According to rev-vdW-DF2, Zr6CuBi2 in P-62m, no. 189 has a density of states within about 0.2 eV of the Fermi level of 0.863 states/eV per atom.
At the DFT-LDA level, ScIrCoGe in F-43m (at 15 GPa) shows a density of states within about 0.2 eV of the Fermi level of 0.531 states/eV per atom, a mean Fermi velocity of 3.192 10⁵ m/s, a spin polarisation near the Fermi level of 15.56 % and a largest spin moment on one atom of 0.754 μB.
At the r2SCAN meta-GGA level, TaMoIr2Co4 in Cmmm, no. 65 (uniaxially strained by -0.75% along [001]) shows a density of states within about 0.2 eV of the Fermi level of 0.448 states/eV per atom, a spin polarisation near the Fermi level of -35.89 % and a largest spin moment on one atom of 0.831 μB.
According to r2SCAN meta-GGA, Cd4SnS2Se3 in R-3m, no. 166 (lattice fixed to that of Pb4SnS2Se3) has a density of states within about 0.2 eV of the Fermi level of 0.074 states/eV per atom.
According to rMS-RPBEl, Au3Ge in Imm2, no. 44 has a density of states within about 0.2 eV of the Fermi level of 0.357 states/eV per atom, a mean Fermi velocity of 7.789 10⁵ m/s and an energy relative to the Pmmn structure of -0.41 meV/atom.
At the BEEF-vdW level, In2TiFCl4 in P4/mmm, no. 123 shows a density of states within about 0.2 eV of the Fermi level of 0.427 states/eV per atom, a spin polarisation near the Fermi level of 100 % and a largest spin moment on one atom of 0.877 μB.
According to HSE06 hybrid DFT, PtHg5 in P-62m has a density of states within about 0.2 eV of the Fermi level of 0.257 states/eV per atom.
According to r2SCAN meta-GGA, FeNbO3 in R-3 has a density of states within about 0.2 eV of the Fermi level of 0.388 states/eV per atom, a spin polarisation near the Fermi level of -98.17 % and a largest spin moment on one atom of 3.599 μB.
According to WC, Pd6InGe in I4/mmm, no. 139 (lattice fixed to that of Au6InGe) has a density of states within about 0.2 eV of the Fermi level of 0.706 states/eV per atom.
At the TM level, Ti3Ta2N4 in C2/m, no. 12 (under 4 GPa pressure) shows a density of states within about 0.2 eV of the Fermi level of 0.385 states/eV per atom.
At the r2SCAN meta-GGA level, NiAgCu2 in P2/m, no. 10 ((100) biaxial strain, ε = -1%) shows a density of states within about 0.2 eV of the Fermi level of 0.488 states/eV per atom, a mean Fermi velocity of 5.253 10⁵ m/s, an energy relative to the unstrained cell of 2.476 meV/atom and a mean in-plane stress, positive in tension of -2.968 GPa.
At the r2SCAN meta-GGA level, PtPd3Ni4 in I4/mmm, no. 139 ((001) biaxial strain, ε = -1.5%) shows a density of states within about 0.2 eV of the Fermi level of 1.179 states/eV per atom, a spin polarisation near the Fermi level of -75.60 % and a largest spin moment on one atom of 0.876 μB.
According to DFT-LDA, In4SbSe3 in I4/mmm (+1% biaxial strain in the (001) plane) has a density of states within about 0.2 eV of the Fermi level of 0.367 states/eV per atom.
According to DFT-LDA, MnFeCoNi5 in Amm2, no. 38 has a density of states within about 0.2 eV of the Fermi level of 1.024 states/eV per atom, a spin polarisation near the Fermi level of -10.86 % and a largest spin moment on one atom of 2.983 μB.
According to PBEsol+D3(BJ), Ga4NSb3 in P3m1, no. 156 has a density of states within about 0.2 eV of the Fermi level of 0.195 states/eV per atom.
According to r2SCAN meta-GGA, Ag4In3 in I4/mmm, no. 139 (under 5 GPa pressure) (remark: doubtful) has a density of states within about 0.2 eV of the Fermi level of 0.253 states/eV per atom.
According to r2SCAN meta-GGA, CaTiH4 in R-3m, no. 166 (lattice fixed to that of SrTiH4) has a density of states within about 0.2 eV of the Fermi level of 0.335 states/eV per atom, a shear modulus (Hill average) of 43.53 GPa, a Young's modulus (Hill average) of 100.6 GPa, an elastic constant C11 of 99.69 GPa, an elastic constant C12 of 28.11 GPa and an elastic constant C13 of 15.73 GPa.
According to rVV10, Mn2CoGe in P4/mmm, no. 123 has a density of states within about 0.2 eV of the Fermi level of 0.783 states/eV per atom, a mean Fermi velocity of 2.154 10⁵ m/s, a spin polarisation near the Fermi level of -33.51 %, a largest spin moment on one atom of 2.237 μB, a magnetocrystalline anisotropy (positive for an easy axis) of 0.072 meV/atom and a magnetocrystalline anisotropy per volume (positive for an easy axis) of 0.938 MJ/m³.
According to DFT (PBEsol), Mg5Y in P4/mmm has a density of states within about 0.2 eV of the Fermi level of 0.566 states/eV per atom and an energy relative to the Cmmm structure of 9.39 meV/atom.
At the DFT (PBEsol) level, Zr4TaC4 in I4/m, no. 87 shows a density of states within about 0.2 eV of the Fermi level of 0.468 states/eV per atom.
At the OFR2 level, AlV4Mo5 in P4/mmm, no. 123 (lattice fixed to that of AlNb4Mo5) shows a density of states within about 0.2 eV of the Fermi level of 1.200 states/eV per atom.
According to r²SCAN-L, Cd3In in Pm-3m (+2.4% biaxial strain in the (001) plane, other dimensions held) has a density of states within about 0.2 eV of the Fermi level of 0.389 states/eV per atom, a mean Fermi velocity of 12.97 10⁵ m/s, an energy relative to the unstrained cell of 7.049 meV/atom and a mean in-plane stress, positive in tension of 2.167 GPa.
According to r2SCAN meta-GGA, DyAgCu4 in F-43m, no. 216 ((111) biaxial strain, ε = -1%) (remark: doubtful) has a density of states within about 0.2 eV of the Fermi level of 1.349 states/eV per atom.
According to r2SCAN meta-GGA, VMn2Ge in P4/mmm (on the lattice of VMn2Si) (remark: doubtful) has a density of states within about 0.2 eV of the Fermi level of 0.458 states/eV per atom, a mean Fermi velocity of 2.947 10⁵ m/s, a spin polarisation near the Fermi level of -93.21 % and a largest spin moment on one atom of 0.918 μB.